* P_Cl in freestanding 1L ZrNCl (β phase): HSE06 (remark: such sites, shapes and spins missed their lab check) total spin magnetisation (q = 0) 0.0 μB, dNN(P–N), q = 0 1.95 Å, P Bader charge, charge state 0 -0.39 e, total spin magnetisation (q = -1) 1 μB, dNN(P–Zr), q = -1 2.67 Å, P Bader charge, charge state -1 -0.96 e
* N on O's site near the interface of amorphous HfO2 on amorphous InGaZn4O7, 0.7 Å into the amorphous HfO2 from interface 2, at a site bonded to 3 Hf: HSE06 (remark: one site in one model; its depth differs with its charge) total spin magnetisation in charge state +3 2 μB, d(N–O), shortest bond of the N atom, q = +3 1.215 Å, atomic charge of N in the intrinsic atomic orbital basis, charge state +3 -0.18 e, highest Hirshfeld atomic spin density, on N, q = +3 0.92 μB
* defect complex of C_O and H near the interface of amorphous Al₂O₃ on amorphous InGa₃Zn₂O₈, z = 1.8 Å into amorphous InGa₃Zn₂O₈, with z = 0 at interface 1: HSE06 (remark: one site in one model) total spin magnetisation in charge state -1 0.00 μB
* H-decorated V_P near the In-terminated interface of Al₂O₃ on InP(001), InP side, 2.0 Å from interface 1, i.e. the upper (001) face of InP with cation termination meeting Al₂O₃: HSE06 (remark: one site in one model) total spin magnetisation in charge state +1 1 μB, d(H–In), shortest bond of the H atom, q = +1 1.862 Å, atomic charge of H in the intrinsic atomic orbital basis, charge state +1 -0.14 e, highest Hirshfeld atomic spin density, on In, q = +1 0.33 μB
* Hf on Si's site near the interface of pseudomorphic Si0.75Ge0.25 on Si(001), depth 2.1 Å in Si₀.₇₅Ge₀.₂₅ from interface 1, 4 Si nearest neighbours: HSE06 (remark: one site in one model) total spin magnetisation in charge state +2 0.00 μB, d(Hf–Si), shortest bond of the Hf atom, q = +2 2.569 Å, atomic charge of Hf in the intrinsic atomic orbital basis, charge state +2 0.58 e
* N dangling bond (two Si back-bonds) with Se at the N site, near the polar-face Si₃N₄/GaN interface, amorphous Si₃N₄ on GaN(0001) (Ga face), interface no. 1, 5.4 Å from the interface into the Si₃N₄: HSE06 (remark: one site in one model) total spin magnetisation in charge state 0 0.00 μB, d(Se–Si), shortest bond of the Se atom, q = 0 2.188 Å, atomic charge of Se in the intrinsic atomic orbital basis, charge state 0 -0.35 e
* interstitial O near the a-ZrO₂/a-Al₂O₃ interface, layer: amorphous Al₂O₃, distance from interface 1: 5.5 Å, bonded atoms: 2 Al + 1 O (charge 0), 4 Al (charge -2): HSE06 (remark: one site in one model) total spin magnetisation in charge state -2 0.00 μB, d(O–Al), shortest bond of the O atom, q = -2 1.757 Å, atomic charge of O in the intrinsic atomic orbital basis, charge state -2 -0.90 e
* V_In near the In₀.₅Ga₀.₅As/InP(001) interface, with the In₀.₅Ga₀.₅As pseudomorphic, depth 8.1 Å in In₀.₅Ga₀.₅As from interface 1, 4 As nearest neighbours: HSE06 (remark: one site in one model) total spin magnetisation in charge state -3 0.00 μB, R_min(As-As) across the vacancy (charge -3) 3.49 Å
* O vacancy near the interface of HfO₂/SiO₂ on Si(110), 0.1 Å into the amorphous HfO2 from interface 2, the first interface of SiO2 with HfO2, at a site bonded to 2 Hf + 1 Si: HSE06 (remark: one site in one model) total spin magnetisation in charge state +2 0.00 μB, R_min(Hf-Hf) across the vacancy (charge +2) 3.77 Å
* Ga dangling bond (backed by three N) with added NH2 near the interface of HfO2 on GaN(0001), 0.7 Å inside GaN from interface 1, HfO₂/GaN on the (0001) Ga face: HSE06 (remark: one site in one model; the passivant also bonds to other atoms; its depth differs with its charge) total spin magnetisation in charge state 0 0.00 μB
* hydrogen interstitial (H_i) in the vicinity of the monolayer MoS₂/a-SiO₂ interface, 0.4 Å deep on the ML MoS₂ side of interface 1, +1 charge state bonded to 1 O, -1 charge state bonded to 1 H: HSE06+D3(BJ) (remark: one site in one model) total spin magnetisation in charge state 0 1 μB, d(H–S), shortest bond of the H atom, q = 0 1.377 Å, atomic charge of H in the intrinsic atomic orbital basis, charge state 0 0.10 e, highest Hirshfeld atomic spin density, on Mo, q = 0 0.68 μB
* Sb on Si's site near the interface of SiO2 on Si0.75Ge0.25(001) strained to Si, at a depth of 1.7 Å in amorphous SiO₂ from interface 1, 4-fold coordinated by O: HSE06 (remark: one site in one model) total spin magnetisation in charge state +1 0.00 μB, d(Sb–O), shortest bond of the Sb atom, q = +1 1.915 Å, atomic charge of Sb in the intrinsic atomic orbital basis, charge state +1 1.57 e